Formula  Space group  Method  Reflectivity for light of wavelength 450 nm [%]  Reflectivity for light of wavelength 550 nm [%]  Reflectivity for light of wavelength 633 nm [%]  Reflectivity for light of wavelength 650 nm [%]
intermetallic SrGa2  P6/mmm  r2SCAN  36  45  54  54
intermetallic SrZrPt2Ga2  P-3m1  r2SCAN  49  43  39  41
Ba2Pt6SiAs  R-3m  r2SCAN  48  47  46  47
DyIr3B2  P6/mmm  r2SCAN  46  58  54  53
intermetallic CaZn2Ga2  I4/mmm  r2SCAN  52  61  62  62
scandium iridium germanide (ScIrGe)  Pnma  r2SCAN  45  45  47  47
yttrium magnesium zirconium nitride (Y2MgZr3N6)  C2/m  r2SCAN  18  5  23  36
intermetallic Mg4CuAu2  R-3m  r2SCAN  71  66  73  75
Mg3In  Pmmm  r2SCAN  87  86  86  86
Zr2ZnSi2  C2/m  r2SCAN  47  50  51  51
intermetallic Mg6AgAu  P-6m2  r2SCAN  72  76  83  83
Ba3In3Ga8  Immm  r2SCAN  64  61  62  62
intermetallic Cu6AuZn12  R-3  r2SCAN  70  71  72  72
intermetallic Sr2Mg2Au  C2/c  r2SCAN  59  66  64  65
uranium nickel silicide (UNi2Si2)  I4/mmm  r2SCAN  37  48  52  53
Ac2RhBr  R-3m  r²SCAN+rVV10  34  30  36  37
scandium ruthenium boride (ScRuB4)  Cmmm  r2SCAN  48  46  47  47
intermetallic Ti3Mn2Fe  P4/mmm  r2SCAN  47  46  47  48
intermetallic Ca2Zn2Sn3  Cmcm  r2SCAN  58  59  59  58
intermetallic La2Rh3AuGa4  P-4m2  r2SCAN  54  56  52  52
intermetallic NiZn2Al  P63/mmc  r2SCAN  56  46  46  46
intermetallic LaAuAl  Pnma  r2SCAN  52  55  53  52
intermetallic Ca3Ni2  R-3  r2SCAN  56  53  53  54
hafnium nitride (Hf3N)  R-3c  r2SCAN  48  47  48  48